Calculations on the reaction SiFI* → SiI* + F* on Ru/Si-terminated CsCl-type RuSi(110) with rev-vdW-DF2 (remark: not checked against measurements) yield a reaction energy for separately adsorbed reactants and products of 0.64 eV. With RPBE//rev-vdW-DF2, we obtain for an adsorbate layer of CH₃ on NiSi₂(111) with Si termination (surface cell area 1.15 nm²) (remark: not checked against measurements) an average adsorption energy per adsorbate at a coverage of 0.9 nm⁻² (negative if bound) of -2.29 eV, an average adsorption energy per adsorbate at a coverage of 3.5 nm⁻² (negative if bound) of -2.19 eV, an average adsorption energy per adsorbate at a coverage of 5.2 nm⁻² (negative if bound) of -2.13 eV and an average adsorption energy per adsorbate at a coverage of 7.8 nm⁻² (negative if bound) of -2.03 eV. Calculations on the reaction Rh(C2H4)2(acac)(g) + 19/2 O3(g) → Rh(s) + 2 C2H4(g) + 3 CO2(g) + 2 CO(g) + 19/2 O2(g) + 7/2 H2O(g) (acac: acetylacetonate) with ωB97M(2) with measured sublimation enthalpies (remark: the same calculation in ωB97M-V missed its lab check) yield a reaction enthalpy at 298 K of -36.58 eV. Calculations on an Ir_{Si} center in α-quartz silicon(IV) oxide (charge -3, spin 1, about C1 symmetry, nucleus: Si with 3 O at 1.66 to 1.68 Å and 1 Ir at 2.23 Å, 2.23 Å from the atom with the most spin) with r²SCAN on HSE06 geometries (remark: the ground state is unsure; the isotropic part lacks core polarization) yield an isotropic hyperfine constant a(²⁹Si) of 23.6 MHz and an anisotropic part b of the silicon-29 hyperfine interaction (where A∥ = a + 2b) of -1.01 MHz. Calculations on the Σ29 (423)[11-2] symmetric tilt grain boundary in diamond-cubic Si with r2SCAN (remark: not checked against measurements) yield a W_sep of 2.48 J/m^2. With LC-ωPBE-D3(BJ)/SMD//B3LYP-D4, we obtain for aqueous-phase B–O bond scission by HF₂⁻ in the borosilicate glass model cluster [B(OH)F₂-OSiH₃]⁻ (dissociative mechanism, 3 additional explicit waters, etchant concentration 1 mol/L) (remark: this method missed its lab check; the change with temperature is unreliable; continuum solvation is poor at so high a charge; rough, as its top isn't a saddle) a log₁₀(k_TST/s⁻¹) per bond (80 °C, [etchant] = 1 M) of -2.6. Calculations on a Hᵢ center in monoclinic zirconium(IV) oxide (P2₁/c) (spin magnetic moments of 1 and 0 μB in charge states 0 and -1, respectively, metastable in charge state -1) with HSE06 + one-dimensional multiphonon theory (remark: one charge is never the lowest (negative U); a lower electronic state was found; near or past the s-wave limit, so it only shows fast capture; such values missed their lab check badly, and real capture can be far faster) yield an electron capture cross section by direct multiphonon emission at 300 K for the defect in charge state 0 of 1.4e-15 cm², an electron capture cross section by direct multiphonon emission at 150 K for the defect in charge state 0 of 4.7e-16 cm², an electron capture cross section by direct multiphonon emission at 450 K for the defect in charge state 0 of 2.8e-15 cm², an electron capture coefficient C_n at 300 K by direct multiphonon capture, initial charge state 0 of 9.4e-09 cm³/s and an apparent activation energy for thermally activated electron capture, from σ_n(T) near 300 K, capture at charge 0 of 0.05 eV. Calculations on Al(CH₂CHCH₂)Cl₂ on Al/Ni-terminated NiAl(110) with r²SCAN+rVV10//rev-vdW-DF2 (remark: the same calculation in rev-vdW-DF2 missed its lab check on binding energies) yield a harmonic Gibbs free energy of adsorption at 10 Pa and 200 °C of -0.63 eV, a harmonic Gibbs free energy of adsorption at 10 Pa and 300 °C of -0.34 eV and a harmonic Gibbs free energy of adsorption at 10 Pa and 400 °C of -0.05 eV. With ωB97M-V without VV10//ωB97X-D3(BJ), we obtain for gaseous AlMeI2 (name: diiodo(methyl)aluminium) (remark: not checked against measurements) an average static electronic dipole polarizability of 16.2 Å3. Calculations on the (110) surface of RhSi (Pnma) (outer planes as cut: Si/Si/Rh/Rh at depths of 0.0/0.4/0.8/0.9 Å, axes: 5.6 × 3.1 × 6.4 Å) with RPBE//rev-vdW-DF2 (remark: not checked against measurements) yield a surface energy σ (at mid-range chemical potentials) of 1.62 J/m^2. Calculations on Ce-doped monoclinic Hf₀.₂₅Zr₀.₇₅O₂ (P21/c) with 6.25% of cation sites substituted (relaxed lattice parameters and positions (zero stress), one Zr₂₃Hf₇Ce₂O₆₄ SQS, no configurational averaging) with r²SCAN+rVV10 (remark: not checked against measurements) yield an average ion-clamped dielectric constant ε_∞ of 4.94. With rev-vdW-DF2, we obtain for Ti(C₅H₅)Cl₃ (solid) (molecular crystal, space group P21/m, Z = 2 in the primitive cell) (remark: this method missed its lab check on differences between like compounds; probably too high, as the crystal has no thermal expansion or disorder; a very soft mode may overstate the entropy and pressure) an entropy of sublimation at 298 K and 1 bar of 176 J/(mol K). Calculations on gaseous IrCl2Br⁺ (quartet, cation of: bromodichloroiridium) with ωB97X-D3(BJ) (remark: a ground state's spin is unsure) yield a Hirshfeld atomic charge of Ir of 0.48 e, a Hirshfeld charge per Cl atom of 0.11 e, a Hirshfeld atomic charge of Br of 0.31 e, a Hirshfeld ρ_s(Ir) of 1.73, a Hirshfeld N_α − N_β for each Cl atom of 0.39 and a Hirshfeld ρ_s(Br) of 0.49. With LAK on r²SCAN geometries, we obtain for an O atom (bonded to 1 In, 1 Ga and 1 Zn at 1.85 to 2.06 Å) in amorphous In-Ga-Zn oxide (In:Ga:Zn = 3:1:2) (defect-free, quenched sample 3) (remark: such values missed their lab check; a learned potential made the glass) an oxygen-17 quadrupolar coupling C_Q of 4.74 MHz. Calculations on a 5-atom Ag cluster on the bare α-Al₂O₃(0001) surface (adsorbed without reacting with the surface) with PBEsol (remark: the same calculation in r2SCAN+rVV10 missed its lab check; the flat form isn't level) yield an energy of the heaped or upright form less the flat-lying form of 0.28 eV. With CCSD(T)//PBE0-D3(BJ), we obtain for the gas-phase reaction CH3CHNCH3 → CH3CHN + CH3 a molar enthalpy of reaction at 298 K of 307.1 kJ/mol.